Computed values

## amorphous Ga₂O₃, O atom (bonded to 3 Ga at 1.86 to 1.98 Å), undefected host, quenched structure no. 6
LAK on r2SCAN geometries results
remark: such values missed their lab check; a learned potential made the glass
quadrupole coupling C_Q of ¹⁷O: 5.39 MHz

## gallium mononitride, Li_Ga-V_N pair, charge -1, atom: Li with 3 N at 1.95 Å, part of the defect
HSE06 ΔSCF on r2SCAN geometries results
remark: such values missed their lab check, which had only other elements
core-level Li 1s binding-energy shift (relative to Li on Ga's site at charge -2): 0.97 eV

## amorphous In-Zn-O with In:Zn = 1:5, O atom (bonded to 4 Zn; 2.76 Å from the defect) at interstitial H (charge -1; as H on metal; nearest metals Zn at 1.6 Å, Zn at 1.7 Å, Zn at 2.4 Å, Zn at 2.5 Å and In at 3.1 Å)
LAK on r2SCAN geometries results
remark: such values missed their lab check; a learned potential made the glass; usually not the lowest form at this charge; the sign means little, as η is near 1
quadrupole coupling C_Q of ¹⁷O: 0.88 MHz

## ZrSi2 [Cmcm], free-standing 0.93 nm diameter [100] nanowire, 15 atoms per repeat, as Zr5Si10
r2SCAN results
remark: this method missed its lab check on elements' work functions; partly reconstructed from the ideal cut; magnetic here, unlike the bulk, perhaps spuriously
work function: 3.83 eV

## tetragonal PbTiO3 [P4mm], Ni on Ti's site
HSE06 results
remark: this charge state isn't settled
distance from the Ni atom to its nearest neighbour, O (charge +1): 1.89 Å
displacement of the Ni atom from the lattice site (charge +1): 0.21 Å
distance from the Ni atom to its nearest neighbour, O (charge -1): 1.80 Å
displacement of the Ni atom from the lattice site (charge -1): 0.02 Å
distance from the Ni atom to its nearest neighbour, O (charge -2): 1.99 Å
displacement of the Ni atom from the lattice site (charge -2): 0.02 Å

## chd adsorbed on Ir(111) precovered with 1.9 (MeCp) per nm², 1.61 nm² cell, chd: 1,3-cyclohexadiene
optB88-vdW//rev-vdW-DF2 results
remark: the same calculation in rev-vdW-DF2 missed its lab check on clean surfaces
adsorption energy (negative if bound): -2.12 eV

## interstitial Si near the interface of SiO2 on Si(001) (model 3), 0.2 Å from interface 1 in the amorphous SiO₂ layer, with 2 O and 2 Si nearest neighbors at charge +2 versus 1 O and 2 Si at charge 0
HSE06 results
remark: one site in one model; one charge is only metastable; the defect moves or rebonds away from this site; its depth differs with its charge; this method missed its lab check
transition level above valence band of Si (+2/+1): -0.53 eV
transition level below conduction band of Si (+2/+1): 1.66 eV
transition level above valence band of amorphous SiO2 (+2/+1): 2.91 eV
transition level below conduction band of amorphous SiO2 (+2/+1): 4.56 eV

## O vacancy in the vicinity of the a-SiO₂/a-La₂O₃ interface, 1.2 Å into the amorphous SiO2 from interface 1, total charge 0, reaction: Si-Si + HF → Si-F + H-Si
r2SCAN results
remark: one path at one site in one model; may include a change elsewhere in the stack; the products have a lower arrangement; not checked against measurements
reverse barrier: 2.71 eV
reaction energy (final less initial state): -1.19 eV

## Mg-doped polar orthorhombic Hf₀.₅Zr₀.₅O₂ (Pca2₁) with Mg on 6.25% of cation sites and charge-compensating vacancies on 3.12% of O sites, biaxially strained (0%) (001) film, single Hf₁₅Zr₁₅Mg₂O₆₂ SQS, coherent polarization reversal by exchange of the polar and nonpolar spacer layers
r2SCAN+rVV10 results
volume per cation site (at the transition state): 33.43 Å³
calculated band gap (at the transition state): 4.3 eV

## gaseous Ru(C4H6)(CO)2, name: (butadiene)dicarbonylruthenium
binary-encounter-Bethe (BEB) theory on G0W0 levels//ωB97X-D3(BJ) results
remark: not checked against measurements
total electron-impact ionization cross section at 70 eV: 23.1 Å²
total electron-impact ionization cross section at 100 eV: 22.7 Å²
total electron-impact ionization cross section at 200 eV: 18.4 Å²
total electron-impact ionization cross section at 500 eV: 11.0 Å²
total electron-impact ionization cross section at 1000 eV: 6.75 Å²

## reaction ScCp3* → ScCp2* + (Cp)* on Al/Sc-terminated Al3Sc(111) precovered with 10.3 Sc per nm², surface cell area 2.03 nm²
RPBE//rev-vdW-DF2 results
remark: an adsorbed state may be short-lived; it may split as it lands; the program warned about an electronic state; only an estimate, as no saddle converged
activation barrier from the adsorbed reactant: 0.01 eV

## gaseous Ti(MeCp)H3, name: trihydrido(methylcyclopentadienyl)titanium
ωB97M-V//ωB97X-D3(BJ) results
C 2p share of the orbital emptied by vertical ionization: 76 %
Ti 3d share of the orbital emptied by vertical ionization: 17 %
H 1s share of the orbital emptied by vertical ionization: 5 %
root-mean-square radius of the orbital emptied by vertical ionization: 1.8 Å

## aluminium nitride, Ga_Al-V_N pair, charge -2, spin 1/2, about Cs symmetry, nucleus: Al with 3 N at 1.99 to 2.01 Å, with the most spin
DD-PBE0 on HSE06 geometries results
quadrupole coupling eQVzz/h of ²⁷Al: 5.20 MHz
net spin on the atom (in its Voronoi cell): 0.227 electrons

## bare monoclinic HfO2(-111), surface Hf atom (bonded to 6 O, and to C of the adsorbate; 1.3 Å below the adsorbate-free surface's top heavy atom; one of 3 alike) beside intact adsorbed MgCp2, coverage 0.76 per nm²
r2SCAN ΔSCF on r2SCAN+rVV10 geometries results
remark: its lab check passed, but had no case like this; partly dissociated, with a bond stretched by over 18%; less sure for a transition metal in a compound
core-level Hf 4f7/2 binding-energy shift (relative to the substrate's own line): 0.09 eV
initial-state part of the Hf 4f7/2 shift (relative to the substrate's own line): 0.16 eV
final-state (screening) part of the Hf 4f7/2 shift (relative to the substrate's own line): -0.07 eV

## elementary step *AlH₂(Me-amd) → *AlH₂ + *Me-amd on the Al/Ru termination of RuAl(110), Me-amd: N,N'-dimethylacetamidinate
rev-vdW-DF2 results
remark: this method missed its lab check; only an estimate, as no saddle converged; further bonds break past the saddle
activation barrier from the adsorbed reactant: 1.58 eV
energy of the transition state relative to the gas-phase reactant: -2.36 eV

## C [Fd-3m], Cl on C's site, net spin 1 μB at charge +2 and 2 μB at charge +1
HISS results
remark: the spin is unsure
mass-weighted displacement ΔQ between the charge states (+2/+1): 1.11 amu^½ Å
largest displacement of an atom between the charge states (+2/+1): 0.18 Å